bare TiN(100), reaction Mo(cht)(CO)3 → C10H7MoO3* + H* (by C-H scission, on the surface's metal atoms; Mo(cht)(CO)3 = tricarbonyl(cycloheptatriene)molybdenum) at a full inhibitor layer of trimethoxy(propyl)silane (bound by Si(nPr)(OMe)3 → SiC5H13O2* + CH3O*; 1.7 per nm²), 1.78 nm² cell
functional: r²SCAN+rVV10
remark: an unconfirmed saddle
r‡(C–H) for the reacting atoms: 1.99 Å
r‡(H–Ti) for the reacting atoms: 2.44 Å
r‡(C–Ti) for the reacting atoms: 2.12 Å

bare W(110), reaction Mo(C6H6)2 → C12H11Mo* + H* (by C-H scission) at a full inhibitor layer of aniline (bound by aniline → C6H6N* + ½ H2; 2.7 per nm²), less one molecule per cell,, 1.48 nm² cell
functional: r²SCAN+rVV10
remark: a spectator ligand has slipped on or left its metal; an unconfirmed saddle; other bonds change too
r‡(C–H) for the reacting atoms: 1.49 Å
r‡(H–W) for the reacting atoms: 1.96 Å
r‡(C–W) for the reacting atoms: 2.47 Å

bare Ru(0001), reaction Al(iBu)3 → C12H26Al* + H* (by C-H scission; Al(iBu)3 = triisobutylaluminium) at a full inhibitor layer of aniline (bound by aniline → C6H6N* + ½ H2; 1.9 per nm²), 1.57 nm² cell
functional: r²SCAN+rVV10
r‡(C–H) for the reacting atoms: 1.56 Å
r‡(H–Ru) for the reacting atoms: 1.64 Å
r‡(C–Ru) for the reacting atoms: 2.28 Å

clean Cu(111) surface, reaction Ru(EtCp)2 → C14H17Ru* + H* (by C-H scission; Ru(EtCp)2 = bis(ethylcyclopentadienyl)ruthenium) at a full inhibitor layer of 1-hexene (bound by BuCHCH2 → C6H11* + ½ H2; 2.7 per nm²), less one molecule per cell,, in-plane cell area 1.48 nm²
functional: r²SCAN+rVV10
remark: an unconfirmed saddle
r‡(C–H) for the reacting atoms: 1.67 Å
r‡(H–Cu) for the reacting atoms: 1.62 Å
r‡(C–Cu) for the reacting atoms: 2.98 Å